Gd2Cu2In (P4/mbm) by DFT-r2SCAN → Gd 5d projected DOS at the Fermi level (states/eV per Gd atom) 0.68, Gd 4f projected DOS at the Fermi level (states/eV per Gd atom) 0.036, Cu 3d projected DOS at the Fermi level (states/eV per Cu atom) 0.072, In 5s projected DOS at the Fermi level (states/eV per In atom) 0.021, In 5p projected DOS at the Fermi level (states/eV per In atom) 0.39
Sc4ZrN5 (Immm) by DFT-r2SCAN → modulus of rigidity 174 GPa, Young's modulus 414 GPa, Poisson's ratio 0.19, D_calc 4.93 g/cm3, B 224 GPa, elastic anisotropy (universal index) 0.00